Ga$_2$NAs (R3m), neutral vacant Ga site (VGa) (4-fold site), 28-atom cell, chemical potentials of the pure elements / PET-OMAD-S (machine-learned potential) / formation energy 0.57 eV
Y2InSn2 (P4/mbm), neutral Y-on-In antisite, 30-atom cell, from the pure elements / PET-OMat-S (machine-learned potential) / formation energy -1.45 eV
Hf$_3$NbMo$_2$N$_6$ (R3), neutral vacant N site (VN) (site 1 of 2), 48-atom cell, chemical potentials of the pure elements / DFT (PBEsol) / formation energy 3.70 eV
ordered EuAgP$_{0.5}$As$_{0.5}$ (P$\bar{6}$m2), neutral P antisite on the As site (PAs), 24-atom cell, chemical potentials of the pure elements / MACE-MPA-0 (machine-learned potential) / formation energy 0.02 eV
Ta2MoCo8Ni (P3m1), neutral Co vacancy (next to 12 Co, 3 Mo and 1 Ta), 36-atom cell, from the pure elements / DFT (PBEsol) / formation energy 2.24 eV
Ga4AlBP6 (P3m1), neutral Ga vacancy (site 4 of 4), 48-atom cell, from the pure elements / r2SCAN meta-GGA (remark: doubtful) / formation energy 4.42 eV
ordered Cd$_{0.4}$Hg$_{0.2}$Zn$_{0.4}$S (Cm), neutral vacant Cd site (VCd) (site 2 of 2), 30-atom cell, chemical potentials of the pure elements / MACE-MPA-0 (machine-learned potential) / formation energy 2.78 eV
TaRhCoZn (F$\bar{4}$3m), neutral vacant Zn site (VZn), 32-atom cell, chemical potentials of the pure elements / r²SCAN+rVV10 / formation energy 2.61 eV
Ti$_5$GeSi$_2$ (Ama2), neutral Ti antisite on the Ge site (TiGe), 32-atom cell, chemical potentials of the pure elements / DFT (PBEsol) / formation energy 3.03 eV
MnPdP (P4/nmm), neutral vacant Pd site (VPd), 24-atom cell, chemical potentials of the pure elements / DFT-LDA (remark: doubtful: it includes the strain energy of another functional's geometry) / formation energy 1.66 eV
Mg$_2$La$_3$Pt$_2$AuIn (Amm2), neutral Mg antisite on the In site (MgIn), 36-atom cell, chemical potentials of the pure elements / SevenNet-l3i5 (machine-learned potential) / formation energy 0.36 eV
TiAl$_7$ (Fm$\bar{3}$m), neutral Ti antisite on the Al site (TiAl) (next to 10 Al and 2 Ti), 32-atom simulation cell, Ti-rich chemical potentials / DFT (PBEsol) / formation energy -0.99 eV
Hf$_2$Ti$_2$C$_3$N (R$\bar{3}$m), neutral vacant Hf site (VHf), 32-atom cell, chemical potentials of the pure elements / rev-vdW-DF2 (remark: doubtful: it includes the strain energy of another functional's geometry) / formation energy 8.74 eV
ZrP2O6F2, neutral P vacancy in a sheet, 33-atom cell, from the pure elements / DFT (PBEsol) / formation energy 12.71 eV
Ca$_3$Au$_4$Zn$_7$ (P$\bar{1}$), neutral Zn antisite on the Au site (ZnAu) (5-fold site), 28-atom cell, chemical potentials of the pure elements / rev-vdW-DF2 (remark: doubtful: it includes the strain energy of another functional's geometry) / formation energy 0.91 eV
Ge2Mn2Y (I4/mmm), Vac_Y^{0} defect, 25-atom simulation cell, with respect to the elemental phases / HSE06 hybrid DFT (remark: doubtful: it includes the strain energy of another functional's geometry) / formation energy 4.05 eV
D019 Ni$_3$Al, neutral vacant Al site (VAl), 24-atom simulation cell, Ni-rich chemical potentials / DFT (PBEsol) / formation energy 2.25 eV
Mg$_3$Zn$_4$S$_7$ (Cm), neutral vacant S site (VS) (site 7 of 7), 42-atom cell, chemical potentials of the pure elements / PET-MAD-S 1.6 (machine-learned potential) / formation energy 4.26 eV
GaAl$_6$As$_6$Sb (Cm), neutral vacant As site (VAs) (site 4 of 6), 42-atom cell, chemical potentials of the pure elements / HSE06 hybrid DFT (remark: doubtful: it includes the strain energy of another functional's geometry) / formation energy 4.06 eV
Li2MnSnSe4 (I-4), neutral Sn vacancy, 32-atom cell, from the pure elements / r2SCAN meta-GGA / formation energy 5.27 eV
Pb$_3$SnSSe$_3$ (Amm2), neutral Se self-interstitial (Se$_{i}$), 32-atom cell, chemical potentials of the pure elements / AM05 (remark: doubtful: it includes the strain energy of another functional's geometry) / formation energy 1.23 eV
AgGaTe$_2$ (R3m), neutral vacant Te site (VTe) (next to 1 Ag and 3 Ga), 28-atom cell, chemical potentials of the pure elements / optB88-vdW (remark: doubtful: it includes the strain energy of another functional's geometry) / formation energy 1.89 eV
ZrTi$_2$VS$_8$ (P$\bar{1}$), neutral Ti self-interstitial (Ti$_{i}$), 36-atom cell, chemical potentials of the pure elements / HSE06 hybrid DFT (remark: doubtful: it includes the strain energy of another functional's geometry) / formation energy -6.47 eV
ZrPtSe$_2$Te$_2$ (P$\bar{3}$m1), neutral Se antisite on the Te site (SeTe), 24-atom cell, chemical potentials of the pure elements / DFT-LDA (remark: doubtful: it includes the strain energy of another functional's geometry) / formation energy -0.04 eV